Computed values

* monoclinic FePd2Y6 (P2_1/c, #14): DFT-r2SCAN formation energy per atom -0.30 eV atom⁻¹
* YNbRh2Bi2 (Pmn21): DFT-r2SCAN modulus of rigidity 51.0 GPa, Young's modulus 133 GPa, Poisson's ratio 0.31, calculated density 9.98 g cm⁻³, B 117 GPa, Ranganathan–Ostoja-Starzewski anisotropy index 0.02
* tetragonal Rb2S4TaTl (I-4, #82): r²SCAN+rVV10 Rb 4p orbital occupancy per atom 6.0, Rb 4p-band center vs. VBM (occupied states) -10.60 eV, Tl 6s orbital occupancy per atom 1.9, Tl 6s-band center vs. VBM (occupied states) -4.30 eV, Tl 6p orbital occupancy per atom 0.9, Ta 5d orbital occupancy per atom 3.6
* cubic Ba2NpO6Ru (Fm-3m, #225): DFT-HSE06 calculated electronic band gap 0.93 eV